Simulation summary

Q: What does HSE give for Cl8 Pb2 Tl1 Y1 [No. 10]?
A: The calculated smallest valence-to-conduction band separation at the same k-point is 4.40 eV, the calculated band gap with SOC is 3.46 eV and the calculated direct gap E_g,dir with spin-orbit coupling included is 3.86 eV.

Q: What does r²SCAN give for Hf2Pd3Zn2 [C2/m]?
A: The DOS at the Fermi level is 0.41 per eV per atom.